First-principles data

Compound, Space group, Theory, Remark, Result
C18H15Cl2N3O2, P-1, r2SCAN+rVV10, -, nearest-neighbour bond length d(H–O) 0.99 Å; nearest-neighbour bond length d(C–H) 1.08 Å; nearest-neighbour bond length d(C–O) 1.23 Å; nearest-neighbour bond length d(C–N) 1.29 Å; minimum C–C interatomic distance 1.38 Å; nearest-neighbour bond length d(C–Cl) 1.73 Å
pyrargyrite (silver orthothioantimonite), -, r2SCAN+rVV10, -, principal EFG component V_zz at the Ag site -15.7 ×10²¹ V/m²; electric field gradient asymmetry η at the silver nucleus 0.66; principal EFG component V_zz at the Sb site -22.5 ×10²¹ V/m²; electric field gradient asymmetry η at the antimony nucleus 0.00; Sb quadrupolar coupling constant C_Q (absolute value) 296 MHz; position of the highest-frequency peak in the antimony NQR spectrum 88.8 MHz
platinum tin antimonide PtSn6Sb, C2/m, r2SCAN, -, nearest-neighbour bond length d(Pt–Sn) 2.65 Å; minimum Sn–Sn interatomic distance 2.91 Å; nearest-neighbour bond length d(Sn–Sb) 3.00 Å
Rb2NbBr5Cl, I4mm, r2SCAN+rVV10, -, conduction-band density-of-states effective mass 2.5 m0; effective density of states for electrons at T = 300 K 1e+20 cm⁻³; CB1–CB2 separation within the CBM spin channel 0.06 eV; effective mass of a hole (m*_h) 20 m0; hole DOS effective mass 10 m0; valence band effective density of states N_v at 300 K 8e+20 cm⁻³
lanthanum tin nitride La4Sn2N, I4/mmm, r2SCAN, -, unscreened intraband plasma energy 2.27 eV; lowest-energy plasmon 11.59 eV; solar absorptance α_s (opaque) 57 %; visible transmittance T_vis at a film thickness of 10 nm 37 %; spectral extent of optical hyperbolicity 0.00 eV; ⟨ε_2^inter⟩ (800–2500 nm) 16
calcium neptunium nitride Ca4NpN5, I4/m, r2SCAN, -, in-plane (ab) hole effective mass 4.7 m0; hole effective mass along c 1.4 m0
RhCuZn2 intermetallic, Fm-3m, r2SCAN, elastically unstable, 11 component of the elastic stiffness tensor in Voigt notation 149 GPa; 12 component of the elastic stiffness tensor in Voigt notation 174 GPa; 44 component of the elastic stiffness tensor in Voigt notation 97.3 GPa
Ba4AsSe2I, P2/m, r2SCAN+rVV10 shifted to the HSE06 gap, -, refractive index at 47° from [001] at a wavelength of 589 nm 2.48; index of refraction along b at a wavelength of 589 nm 2.51; principal refractive index at 589 nm (28° from a) 2.68
zinc manganese tantalum oxide ZnMnTa2O8, C2, r2SCAN+U, -, number of 2p electrons per oxygen atom in filled states 4.9; centroid of the occupied O 2p PDOS (E_VBM = 0) -2.69 eV
BaMoOF4, Pbcm, r2SCAN+U, -, formation energy from the elements -3.27 eV atom⁻¹
ZrMoN, P4/nmm, r2SCAN, -, principal EFG component V_zz at the Zr site 0.57 ×10²¹ V/m²; electric field gradient asymmetry η at the zirconium nucleus 0.00; Zr quadrupolar coupling constant C_Q (absolute value) 2.40 MHz; position of the highest-frequency peak in the zirconium NQR spectrum 0.721 MHz; principal EFG component V_zz at the Mo site 1.11 ×10²¹ V/m²; electric field gradient asymmetry η at the molybdenum nucleus 0.00
cobalt palladium arsenide CoPd5As, P4/mmm, r2SCAN, -, plasma energy 4.66 eV; √⟨v_F²⟩ 6.57 ×10⁵ m/s; ρλ 16.3 ×10⁻¹⁶ Ω m²; minimum plasma energy ħω_p 4.62 eV; plasma frequency along the direction where it is highest 4.74 eV; best-axis ρλ 16.1 ×10⁻¹⁶ Ω m²